Simulation summary

rev-vdW-DF2//r2SCAN+rVV10 run on Si(111), with one F on each top Si atom, etch step ClF3(g) → ClF (near the surface, with no covalent bond to it) + 2 F (together on the site's own Si), with the surface's Si-Si (the named bond) parted (the first reaction of ClF3 near the Si-Si back bond of (*Si)3SiF), 1.15 nm² cell (remark: r2SCAN+rVV10 missed its lab check on barriers; a structure isn't fully relaxed; another bond may react more easily) finished: ΔE‡ relative to the adsorbed state = 0.12 eV, transition-state energy vs. reactants at infinite separation = -0.07 eV, backward reaction barrier = 3.77 eV, effective barrier, defined as the largest rise from any state to a later state = 0.12 eV
rev-vdW-DF2//r2SCAN+rVV10 run on amorphous SiO2 with 4.1 F per nm², etch step (*O)2SiF2 + CF3(g) → (*O)SiF2(CF3) + *O• (CF3• breaking the Si-O back bond, from the Si side), at a site with one Si that starts bonded to F at 1.56, F at 1.58, O at 1.60 and O at 1.61 Å, whose 1.61 Å bond breaks, 1.45 nm² cell (remark: r2SCAN+rVV10 missed its lab check on barriers; a lower path may exist; one patch of a glass that a learned potential made; one site of one small amorphous model; semilocal DFT tends to lower or remove radicals' barriers; the surface is metastable, as it has a lower form) finished: intrinsic activation barrier (referenced to the adsorbed reactants) = 2.50 eV, relative TS energy (separated reactants = 0) = 2.38 eV, ΔE‡_rev = -0.05 eV, overall Ea (max. rise from any state to a later state) = 2.55 eV